crystal; symmetry; system; method; result
Ga2PSb; Pmn2_1, orthorhombic; -; HSE12; computed bandgap 0.84 eV
RhCu2In; I-4m2, tetragonal; -; MACE-MPA-0 (machine-learned potential); "polycrystalline shear modulus in the Voigt-Reuss-Hill approximation 40.56 GPa; Young's modulus (Voigt–Reuss–Hill average) 110.0 GPa; second-order elastic constant C11 154.8 GPa; second-order elastic constant C12 112.1 GPa; second-order elastic constant C13 113.6 GPa; second-order elastic constant C33 151.4 GPa"
(11-20) Ga2NAs surface; R3m, rhombohedral; 5.4 Å slab; LDA; E_vac − E_CBM 4.85 eV
AgAl5; P4/mmm, tetragonal; Cd_Al center (site 1 of 3), site fraction 1/20; HSE; density of states N(E) averaged over approximately EF ± 0.4 eV 0.344 states/eV per atom